formula & symmetry & case & theory & remark & result \\
\hline
Ru(0001) surface alloy with 25 at.% Ir in the outermost layer & - & - & r²SCAN+rVV10 & the program warned about an electronic state; the added element's arrangement is assumed & surface d-band centre of Ir, referenced to the Fermi energy -2.27 eV; surface d-band centre of Ru, referenced to the Fermi energy -1.58 eV \\
dissociation of CF2I2 into CF2I and I in the gas phase & - & - & r²SCAN-D4//ωB97X-D3(BJ) & not checked against measurements & bond strength (BDE, 0 K) 1.87 eV \\
amorphous InGaZnO4 cooled from the melt at 3 K/ps & - & O atom (neighbours Zn at 1.94 Å (which has 5 O), Zn at 2.01 Å (4 O), In at 2.13 Å (5 O), Zn at 2.14 Å (4 O); 2.44 Å from the defect) at interstitial H (charge -1; as H on metal; nearest metals Zn at 1.6 Å, Zn at 1.7 Å, Ga at 2.7 Å, In at 2.9 Å and In at 3.3 Å) & r²SCAN ΔSCF & not checked against measurements; a learned potential made the glass; usually not the lowest form at this charge; without the cell's charged background, about 0.2 eV higher per unit of positive charge & ΔE_B(O 1s) with respect to the pristine-film O average -0.78 eV \\
gas-phase fragmentation [Zr(OH)3]⁺ → [Zr(OH)2]⁺ + OH & - & - & ωB97M-V//ωB97X-D3(BJ) & not checked against measurements & ΔE of dissociation at 0 K 5.47 eV \\
the reaction TiBr4* + SiCl3* → TiBr3* + SiBrCl3* on Si/Ti-terminated C54-TiSi2(131) (axes a < b < c) & - & - & r²SCAN+rVV10//rev-vdW-DF2 & the same calculation in rev-vdW-DF2 missed its lab check; close to its periodic image, so may depend on the cell's size; further bonds break past the saddle; the top lies below the separated reactants or products & E_a relative to separately adsorbed reactants 1.45 eV \\
InP & - & tantalum atom occupying an indium lattice site, N_defect = 1e20 cm^-3, charge state +2, free-carrier scattering omitted & PBEsol (partly with r²SCAN force constants) + T-matrix and Boltzmann transport & the same calculation in r2SCAN missed its lab check on dopants that give free carriers; from a small supercell, whose images affect the defect strongly & mean phonon-defect scattering rate at 0.5 THz (mass perturbation only) 0.022 ns⁻¹; mean phonon-defect scattering rate at 1 THz (mass perturbation only) 0.73 ns⁻¹; mean phonon-defect scattering rate at 1.5 THz (mass perturbation only) 19 ns⁻¹; mean phonon-defect scattering rate at 2 THz (mass perturbation only) 13 ns⁻¹; mean phonon-defect scattering rate at 3 THz (mass perturbation only) 1.6 ns⁻¹ \\
CrB-type CaSi & Cmcm, orthorhombic & - & HSE06 & not checked against measurements & a-axis ρ₀λ figure of merit in the constant-mean-free-path approximation 32.1 ×10⁻¹⁶ Ω m²; b-axis ρ₀λ figure of merit in the constant-mean-free-path approximation 55.5 ×10⁻¹⁶ Ω m²; ρ₀λ product along c (constant mean free path approximation) 23.8 ×10⁻¹⁶ Ω m²; (ρ₀λ)_avg, average over transport directions, constant mean free path 32.9 ×10⁻¹⁶ Ω m² \\
clean GaAs(110) & - & reaction Al (adatom) + Ga (top layer) → Al (top layer) + Ga (adatom) (an adatom's exchange into the top layer), 1.35 nm² cell & transition-state theory on RPBE//r²SCAN+rVV10 & not checked against measurements & common logarithm of the reaction rate constant over the barrier (s⁻¹) at T = 400 °C 7.0; common logarithm of the reaction rate constant over the barrier (s⁻¹) at T = 550 °C 8.1; common logarithm of the reaction rate constant over the barrier (s⁻¹) at T = 700 °C 8.8 \\
Os lattice-matched in-plane to an Al(100) substrate & - & - & rev-vdW-DF2 & the same calculation in r2SCAN+rVV10 missed its lab check on wetting & layer 1 addition energy per atom, relative to the equilibrium bulk metal (negative: wets) 1.34 eV; ΔE per atom for adding monolayer 2 from unstrained bulk metal -0.03 eV; ΔE per atom for adding monolayer 3 from unstrained bulk metal 0.48 eV; energy per unit area to cover the bare substrate with one monolayer taken from the bulk metal 2.62 J/m^2; −E_ads per atom for the first monolayer, relative to free atoms (positive = bound) 7.38 eV; first-monolayer subsurface energy relative to the surface overlayer, per atom (negative if burial is favoured) -1.81 eV \\
the gas-phase dissociation CoCl2(NMe3)⁺ (in loosely held pieces) → CoCl2⁺ + NMe3 & - & - & ωB97M-V//ωB97X-D3(BJ) & not checked against measurements; a ground state's spin is unsure & ΔE of dissociation at 0 K 3.30 eV \\
a-Al2O3 (7.2 OH/nm²) & - & reaction AsH3 → AsH2* + H*, surface cell area 1.11 nm² & rev-vdW-DF2//r²SCAN+rVV10 & not checked against measurements; one patch of a glass that a learned potential made; the slab has a lower form & ΔE_r for forming the adsorbed products from the non-interacting reactants 1.26 eV \\
W(NtBu)2(NMe2)2 adsorbed on Mo(110), with half a layer of O in threefold hollows (2×1) & - & not dissociated, surface concentration 0.55E14 cm-2 & r²SCAN+rVV10 & - & shortest interfacial N-Mo bond, adsorbate N to substrate Mo 2.35 angstrom; shortest interfacial W-O bond, adsorbate W to substrate O 2.23 angstrom; largest change in W-N bond length on adsorption 0.191 angstrom; largest change in C-N bond length on adsorption 0.034 angstrom \\
interstitial O in amorphous Ga-Zn oxide (Ga:Zn = 2:1) & - & at a site where it rests at charge 0 as a peroxide ion, with O bonded to Ga at 1.94 Å, Ga at 1.96 Å, and O bonded to Ga at 1.89 Å, Zn at 2.33 Å, Fermi level at the conduction band minimum, against ½O2 & DD-PBE0 & a learned potential made the glass; not checked against measurements, and a related check on crystals missed; a single hole may be bound too weakly; one site in one model & defect formation energy, q = -1 -1.32 eV \\
a single Rh adatom on bare α-MoO3(010) & - & unreacted with the surface & PBEsol & the same calculation in r2SCAN+rVV10 missed its lab check & atomic binding energy to the surface, referenced to the atom in vacuum (positive if bound) 4.23 eV \\
bixbyite In2O3 & Ia-3 & Sn on In's site next to interstitial F, charge 0, on the In site with 6 O at 2.18 Å & r²SCAN & such values missed their lab check & initial-state O 1s BE shift vs. pristine bulk (one atom, 0.8 Å from defect center) -0.16 eV; initial-state O 1s BE shift vs. pristine bulk (one atom, 2.3 Å from defect center) 0.33 eV; initial-state ΔE_B(O 1s), defective minus perfect crystal, for a single atom 2.7 Å from the defect centre (lower signed value of 2 site types there) -0.17 eV; initial-state O 1s core-level binding energy shift relative to the pristine crystal for an atom 2.7 Å from the defect center (higher value of 2 inequivalent site types at that distance) 0.33 eV; initial-state O 1s BE shift vs. pristine bulk (one atom, 2.8 Å from defect center) -0.05 eV; initial-state O 1s BE shift vs. pristine bulk (one atom, 3.2 Å from defect center) 0.25 eV \\
oxygen vacancy in amorphous In–Zn–O (In:Zn = 1:1) & - & sample #1, 162 atoms & DD-PBE0 & a learned potential made the glass; not checked against measurements; corrected for the glass's own relaxation & long-range diffusion barrier relative to the most stable site, q = +2 1.20 eV \\
H scission step SiH3OC(CH3)(CHC(CH3)(O))* → SiH2OC(CH3)(CHC(CH3)(O))* + H* on the (111) facet of Ni & - & - & harmonic transition-state theory on r²SCAN+rVV10//rev-vdW-DF2 & the same calculation in rev-vdW-DF2 missed its lab check on barriers; it probably has a faster way to split; no saddle was found on the path; further bonds break past the saddle & log10(k_rev/s⁻¹) at 300 °C, per site at unit coverages -9.1; log10 γ at 300 °C, γ = reaction probability per gas-surface collision 0.0 \\
amorphous In-Ga-Zn-O (In:Ga:Zn = 1:1:4) & - & Zn atom (bonded to 4 O; 3.05 Å from the defect) at an O vacancy holding one H (charge -1; as H on metal; the missing O was bonded to 1 In, 1 Ga and 2 Zn; nearest metals Zn at 1.6 Å, In at 1.6 Å, Zn at 2.1 Å, Zn at 2.4 Å and Ga at 2.9 Å) & r²SCAN & not checked against measurements; a learned potential made the glass; it may ionize in a larger cell; metals trap two of the electrons, and in HSE06 such forms are almost never as stable as charge +1; without the cell's charged background, about 0.2 eV higher per unit of positive charge; with the core hole its sign may differ & ΔE_B(Zn 1s, initial state) with respect to the pristine-film Zn average 0.16 eV; initial-state ΔBE(Zn 1s) vs. the same atom without the defect -0.15 eV \\
wurtzite-structure GaN with 8.33% of its cation sites occupied by Gd & - & (0001) film, ε_xx = ε_yy = +2%, single SQS cell (Ga44Gd4N48) & r²SCAN+rVV10 & - & volume per cation site 24.30 Å^3; c/a axial ratio 1.562; mean wurtzite internal parameter u 0.3850; mean of the two in-plane normal stresses (positive in tension) 7.2 GPa \\
the aqueous cleavage of the Si-N bond of Si(NH2)3-NHSiF3 (a cluster model of silicon nitride) by water (helped by H3PO4) & - & 3 further explicit waters, etchant at 1 mol/L, associative path & ωB97M-V/C-PCM//B3LYP-D4 & this method missed its lab check; in ωB97M-V/SMD it lies below a neighboring minimum, so is no barrier from that side & relative free energy of the second transition structure (H transfer) at 25 °C, with the sum of the isolated reactants set to zero 11.1 kJ/mol; ΔG(TS3, 2 H transfers) vs. separated reactants at 25 °C 11.1 kJ/mol; Gibbs free energy change at 25 °C from the separated reactants to transition state 4 (H-transfer step) 22.6 kJ/mol; G_rel (TS5, H transfer, 25 °C, zero at separated reactants) 19.3 kJ/mol \\
Si & - & substitutional zinc next to substitutional zinc, charge -1, spin 1/2, about C2h symmetry, nucleus: Si with 3 Si at 2.33 to 2.36 Å and 1 Zn at 2.38 Å, with the most spin, mean of 4 alike & r²SCAN on HSE06 geometries & probably depends on the cell's size & N↑ − N↓ in the atom's Voronoi cell 0.082 electrons \\
MoCl5 on an otherwise clean Ir(111) surface & - & not dissociated, surface concentration 0.98E14 cm-2 & vdW-DF2 & - & shortest interfacial Mo-Ir bond, adsorbate Mo to substrate Ir 2.57 angstrom \\
a-SiN:H ([H] = 20 at.%, cell composition Si44N62H26) & - & reaction Si-H + H2S → Si-SH + H2 of one molecule with one Si-H bond, for one typical Si–H bond of length 1.47 Å, with Si bound to 1 H and 3 N and the departing H bound to 1 Si & rev-vdW-DF2 on r²SCAN+rVV10 geometries & the same calculation in r2SCAN+rVV10 missed its lab check on reaction energies; the glass is a bond-switching model & reaction energy (relative to the gas-phase molecule and pristine glass, by-product in the gas phase, negative if exothermic) -0.06 eV \\
one Nb atom on free-standing nanoporous graphene with a pore made by removing one carbon hexagon, its 6 rim atoms replaced by N & - & - & RPBE on r²SCAN+rVV10 geometries & the same calculation in r2SCAN+rVV10 missed its lab check & E_ads at the most favorable site, referenced to the isolated atom, positive for binding 6.19 eV; lowest-energy-site energy with respect to an adatom on the pristine monolayer -5.46 eV \\